Calculated properties

When the (1 1 0) cubic BaSr3O4 surface [Pm-3m, No. 221] (half a plane of Sr2O2 termination above BaSrO2, from the bulk band edges) is calculated with HSE06, the ionization energy is 3.87 eV.